Simulation summary

Within DFT-r2SCAN, orthorhombic Mo4 W3 (space group Fmm2) (at p = 6 GPa) is found to have a DOS within ~0.2 eV of EF of 0.518 states/eV per atom.

Within r2SCAN+D3(BJ), trigonal ordered VS1.5Se0.5 (space group P3m1) (same cell size and shape as Cr2S3Se) is found to have a DOS within ~0.2 eV of EF of 0.178 states/eV per atom, a DOS spin polarization near EF of -38.49 % and a largest atomic spin magnetic moment of 0.930 Bohr magnetons.

Within HSE12, Mn2Fe5Zn (space group I4/mmm) (remark: doubtful: it relaxed to a cell whose proportions differ from the given one's by over 8%) is found to have a DOS within ~0.2 eV of EF of 0.402 states/eV per atom, a DOS spin polarization near EF of -40.50 % and a largest atomic spin magnetic moment of 4.118 Bohr magnetons.

Within SCAN, cubic N1 Ti1 Zr3 (space group Pm-3m) is found to have a DOS within ~0.2 eV of EF of 0.992 states/eV per atom.

Within DFT-PBEsol, Fe3Ge2 (space group R-3m) (spins parallel) is found to have a DOS within ~0.2 eV of EF of 0.653 states/eV per atom and a largest atomic spin magnetic moment of 1.676 Bohr magnetons.

Within LAK, tetragonal Cu1 Pt2 Ta1 (space group P4/mmm) is found to have a DOS within ~0.2 eV of EF of 0.515 states/eV per atom and a ⟨vF⟩ of 5.489 10⁵ m/s.

rhombohedral Cr2 Hf1 N5 Ti2 (space group R3m) (-2.4% (10-10) biaxial strain) was studied in DFT-r2SCAN, where its DOS within ~0.2 eV of EF equals 0.276 states/eV per atom, its DOS spin polarization near EF equals -25.76 %, its largest atomic spin magnetic moment equals 2.334 Bohr magnetons, its strain energy Es equals 20.41 meV atom⁻¹ and its mean in-plane stress (negative in compression) equals -14.50 GPa.

Within DFT (LDA), trigonal Mo4 V5 (space group P-3m1) (same cell size and shape as Nb5Mo4) is found to have a DOS within ~0.2 eV of EF of 1.181 states/eV per atom.

Within DFT (LDA), hexagonal Al3 Co1 (space group P63/mmc) (ε = +2.25% along [0001], all other strain components zero) is found to have a DOS within ~0.2 eV of EF of 0.214 states/eV per atom, a strain energy Es of 6.255 meV atom⁻¹ and a tension-positive uniaxial stress of 6.405 GPa.

Within SOGGA11, BaZnPb2 (space group I4/mmm) (+1% uniaxial strain along [110]) is found to have a DOS within ~0.2 eV of EF of 0.489 states/eV per atom, a strain energy Es of 0.136 meV atom⁻¹ and a tension-positive uniaxial stress of 0.354 GPa.

MoAu5 (space group Cmmm) was studied in PBEsol+SOC (remark: not the ground state), where its DOS within ~0.2 eV of EF equals 0.777 states/eV per atom, its largest atomic spin magnetic moment equals 1.577 Bohr magnetons and its largest absolute orbital contribution to an atom's magnetic moment equals 0.032 Bohr magnetons.

Within DFT-r2SCAN, tetragonal Fe4 Ni3 (space group I4/mmm) is found to have a DOS within ~0.2 eV of EF of 0.901 states/eV per atom, a DOS spin polarization near EF of -70.84 % and a largest atomic spin magnetic moment of 2.899 Bohr magnetons.

Within TM, cubic Rh3 V1 (space group Pm-3m) (+2.4% (111) biaxial strain) is found to have a DOS within ~0.2 eV of EF of 0.615 states/eV per atom, a ⟨vF⟩ of 4.621 10⁵ m/s, a strain energy Es of 27.64 meV atom⁻¹ and a mean in-plane stress (negative in compression) of 13.46 GPa.

PtAuPb2 (space group P-3m1) was studied in DFT-r2SCAN, where its DOS within ~0.2 eV of EF equals 0.439 states/eV per atom and its ⟨vF⟩ equals 8.691 10⁵ m/s.

hexagonal Pd1 Se1 (space group P63/mmc) was studied in DFT-r2SCAN, where its DOS within ~0.2 eV of EF equals 0.495 states/eV per atom, its ⟨vF⟩ equals 4.472 10⁵ m/s, its Hill shear modulus equals 9.36 GPa, its VRH Young's modulus equals 27.39 GPa, its single-crystal elastic constant C11 equals 133.8 GPa and its single-crystal elastic constant C12 equals 128.2 GPa.

Hf2Ti2Mn3Ir (space group Pmmm) (+1.6% biaxial strain in the (100) plane) was studied in BEEF-vdW, where its DOS within ~0.2 eV of EF equals 0.767 states/eV per atom, its DOS spin polarization near EF equals -51.88 % and its largest atomic spin magnetic moment equals 0.630 Bohr magnetons.